DFT results

Ac2 Co1 (space group Pnma, orthorhombic) by r2SCAN => mass density 9.02 g/cc, energy relative to competing phases 182 meV atom⁻¹, cohesive energy of the solid 3.75 eV atom⁻¹, total DOS at the Fermi energy 0.89 per eV per atom
CaInN (space group P4/nmm) by r²SCAN+rVV10 => total magnetic moment per atom 0.0 μ_B/atom
Fe1 Ir2 Mg2 (space group C2/m, monoclinic), (001) surface plane by r2SCAN => electron work function 3.7 eV
Cu4 V3 (space group I4/mmm, tetragonal), (001) surface plane by r2SCAN => electron work function 3.8 eV
thallous sulfide (Tl2S) (space group Cmce, orthorhombic) by r²SCAN+rVV10 => mass density 8.26 g/cc, cohesive energy of the solid 3.01 eV atom⁻¹; vs experiment: Tl2S (R-3): density 8460 kg/m³, or 8.46 g/cm³ (298 K), cohesive energy 2.52 eV per atom (heats of formation)
Ni1 Sn2 Yb2 Zn1 (space group Pmc2_1, orthorhombic) by r2SCAN => bulk modulus B_0 70 GPa
NdIr4B4 (space group P42/n), (100) surface by r2SCAN (remark: on (100), nearest to Ir) => final-state energy for CH4 dissociation onto adjacent sites (r2SCAN) 0.00 eV
Hg1 Ta1 Ti1 W3 (space group P4/nmm, tetragonal) by r2SCAN => formation energy per atom -0.1 eV atom⁻¹